(010) Hf₂N₂O surface (P2₁/m), 3.4 Å film
functional: BEEF-vdW
remark: doubtful: it includes the strain energy of another functional's geometry
specific surface energy: 1.3 J/m^2